{"formula": "ZnSiSe3", "sg": "Cm", "case": "at 0.5 GPa", "xc": "optB88-vdW", "hole effective mass (harmonic mean over directions) [m_e]": 0.525}
{"formula": "SnSiC2", "sg": "P63mc", "case": "sheared by +3% between the [1-100] and [0001] axes", "xc": "r2SCAN", "hole effective mass (harmonic mean over directions) [m_e]": 0.476, "strain energy [meV atom⁻¹]": 3.660, "shear stress τ [GPa]": 2.958}
{"formula": "Na2SnO3 (sodium stannate)", "sg": "Cmcm", "xc": "PBEsol", "remark": "doubtful", "hole effective mass (harmonic mean over directions) [m_e]": 2.888}
{"formula": "Al2TeSe", "sg": "P-6m2", "xc": "r2SCAN+D3(BJ)", "hole effective mass (harmonic mean over directions) [m_e]": 0.441}
{"formula": "Mg4Zn4S5Se3", "sg": "R3m", "case": "-3% equibiaxial strain in (0001), other strain components zero", "xc": "PBEsol", "hole effective mass (harmonic mean over directions) [m_e]": 0.503, "strain energy [meV atom⁻¹]": 19.38, "average in-plane stress (tensile positive) [GPa]": -4.853}
{"formula": "Be2LuN2Cl", "sg": "P-6m2", "xc": "PBEsol", "remark": "doubtful", "hole effective mass (harmonic mean over directions) [m_e]": 1.087}
{"formula": "CdGeO2", "sg": "P4mm", "case": "at 1 GPa", "xc": "r2SCAN+rVV10", "hole effective mass (harmonic mean over directions) [m_e]": 0.911}
{"formula": "MoSSe", "sg": "P-6m2", "case": "sheared by +2.25% between the [11-20] and [1-100] axes", "xc": "PBE+D3(BJ)", "hole effective mass (harmonic mean over directions) [m_e]": 0.790, "strain energy [meV atom⁻¹]": 2.353, "shear stress τ [GPa]": 1.812}
{"formula": "Cs2Ni3P2I2", "sg": "Fmm2", "case": "at p = 1 GPa", "xc": "LDA", "hole effective mass (harmonic mean over directions) [m_e]": 2.911}
{"formula": "HfP2S6", "sg": "Fdd2", "case": "-1% biaxial strain parallel to (001)", "xc": "PBEsol", "hole effective mass (harmonic mean over directions) [m_e]": 1.455, "strain energy [meV atom⁻¹]": 0.410, "average in-plane stress (tensile positive) [GPa]": -0.170}
{"formula": "SnPtS4", "sg": "C2/m", "case": "+1.5% biaxial strain parallel to (001)", "xc": "PBE+D3(BJ)", "remark": "doubtful", "hole effective mass (harmonic mean over directions) [m_e]": 0.727}
{"formula": "ZrSi2C3", "sg": "P3m1", "xc": "r2SCAN", "hole effective mass (harmonic mean over directions) [m_e]": 0.196}
{"formula": "Ce3HfO8", "sg": "C2/m", "xc": "LDA", "remark": "doubtful", "hole effective mass (harmonic mean over directions) [m_e]": 1.877}
{"formula": "ScGaN2", "sg": "R-3m", "xc": "rev-vdW-DF2", "hole effective mass (harmonic mean over directions) [m_e]": 0.624, "shear modulus (VRH average) [GPa]": 97.43, "Young's modulus E in the Hill approximation [GPa]": 252.2, "elastic tensor component C11 [GPa]": 406.2, "elastic tensor component C12 [GPa]": 125.4}
{"formula": "PbZnS2", "sg": "R-3m", "case": "-1.5% biaxial strain in the (0001) plane", "xc": "rev-vdW-DF2", "remark": "doubtful: the gap is so narrow that the bands may be inverted", "hole effective mass (harmonic mean over directions) [m_e]": 0.236}
{"formula": "rock-salt LiBr", "sg": "Fm-3m", "xc": "PBEsol", "remark": "doubtful", "hole effective mass (harmonic mean over directions) [m_e]": 0.857}
{"formula": "Ga2AlN3", "sg": "P3m1", "case": "-1% biaxial strain in the (11-20) plane", "xc": "PBEsol", "hole effective mass (harmonic mean over directions) [m_e]": 0.626, "strain energy [meV atom⁻¹]": 2.820, "average in-plane stress (tensile positive) [GPa]": -3.954}
{"formula": "CaCdSi2O6", "sg": "C2/c", "xc": "r2SCAN", "hole effective mass (harmonic mean over directions) [m_e]": 2.179}
{"formula": "BaMgTe2O7", "sg": "Ama2", "case": "ε_[100] = +1.5%, uniaxial", "xc": "PBE", "remark": "doubtful", "hole effective mass (harmonic mean over directions) [m_e]": 1.980}
{"formula": "SnSi5C6", "sg": "P3m1", "case": "+2.4% biaxial strain parallel to (0001)", "xc": "GLLB-SC", "hole effective mass (harmonic mean over directions) [m_e]": 0.712}
{"formula": "FeOCl-type zirconium nitride bromide", "xc": "vdW-DF2", "hole effective mass (harmonic mean over directions) [m_e]": 0.771}
{"formula": "Sr2HfTiO6", "sg": "Pmm2", "xc": "PBEsol", "remark": "doubtful", "hole effective mass (harmonic mean over directions) [m_e]": 1.312}
{"formula": "Ga3AlN4", "sg": "Pm", "case": "-3% equibiaxial strain in (001), other strain components zero", "xc": "revTPSS", "hole effective mass (harmonic mean over directions) [m_e]": 0.530}
{"formula": "InGaO3", "sg": "R3c", "case": "sheared by +5.4% between the [1-100] and [11-20] axes", "xc": "PBEsol", "remark": "doubtful", "hole effective mass (harmonic mean over directions) [m_e]": 1.432}